1. an N dangling bond (backed by two Si) with added H near the interface of Si3N4 on the polar faces of GaN, 2.7 Å into the amorphous Si3N4 from interface 1, the Ga face, (0001), of GaN against Si3N4: HSE06 (remark: one site in one model; a lower structure may be missing; a form with H as a separate proton is probably lower; not checked against measurements) E_bind(H) referenced to H interstitial 1.8 Å deep in a-Si₃N₄, E_F = E_V of GaN, positive for binding -1.49 eV